Computed values

monoclinic Ba₂Sc₂Cu₂Te₃Se₃ [Cm, no. 8] was studied in PBEsol, where its energy of mixing from BaScCuTe3 and BaScCuSe3 in the Cmcm structure equals 23.79 meV/atom.